Formula, Space group, System, Theory, Remark, Result, experimental value
ordered In0.25Ga0.75Se, "P63mc, #186", -, perturbation theory (r2SCAN), -, high-frequency dielectric constant used as input to AMSET 6.5, -
In2Pt2Sc, "P-3m1, #164", -, "Meep, on r2SCAN+rVV10", -, extinction ratio of the wire-grid polariser at a wavelength of 193 nm 20.0 dB; wire-grid polarizer transmittance at 193 nm 30 %, -
zircon-type VNdO4, -, -, DFT-r2SCAN, 4f moments left out, net magnetic moment μ 0.0 μB/atom, -
ScRu2B3, Cmcm, -, DFT-PBEsol, -, K0 263 GPa, -
Bi3Mo2AsO12, P1, -, "derived from AMSET without the carriers' screening of phonons (r2SCAN's bands fitted to HSE06's, with spin-orbit coupling), and from the phonons' Boltzmann equation (r2SCAN)", -, maximum n-type thermoelectric figure of merit at 900 K (κL scaled from 300 K) 0.178, -
wurtzite GaAs, "P63mc, #186", -, r2SCAN+rVV10, -, density ρ 5.34 g/cm^3; ΔE vs. competing phases 12 meV atom⁻¹; E_coh 3.48 eV/atom, "GaAs (F-43m): cohesive energy 155.5 kcal/mol (atomization energy per formula unit); GaAs (cubic, F-43m): density 5.32 g/cm³ (298 K)"
Bi3ScS6, P21/m, (001) surface, DFT-r2SCAN, -, surface energy 0.3 J/m², -
Al2Si2O7, "C2/c, #15", -, r2SCAN+rVV10, -, net magnetic moment μ 0.0 μB/atom, -
NbTe4Br, "C2/c, #15", -, DFT-HSE06, -, net magnetic moment μ 0.0 μB/atom, -
LaTaO4, Cmc21, -, "AMSET without the carriers' screening of phonons (r2SCAN's bands fitted to HSE06's, with spin-orbit coupling)", -, "polar optical phonon (POP) fraction of intrinsic hole scattering at 600 K 92 %; best-to-worst-axis S²σ ratio at 600 K from AMSET, at the hole concentration that maximises the best-axis S²σ 4.4; peak thermoelectric power factor (PF) for holes along the most favorable axis calculated with AMSET at 600 K 5.6 μW/(cm K²); AMSET electrical conductivity at 600 K for a hole concentration of 10¹⁹ cm⁻³ 1 S/cm; AMSET-calculated mobility at 600 K for a hole concentration of 10¹⁹ cm⁻³ 1 cm²/Vs", -
Ga3Fe2Mn, "Cmmm, #65", -, "r2SCAN+DMFT at 600 K with a fixed double counting, paramagnetic, with an assumed rate for phonons", -, electrical resistivity at 600 K from dynamical mean-field theory 159 μΩ·cm, -
chalcopyrite SnCdP2, "I-42d, #122", -, DFT-HSE06, -, HSE06 minimum same-k energy spacing from the lowest conduction band to the next near the conduction band minimum (up to 5 eV) 0.93 eV, -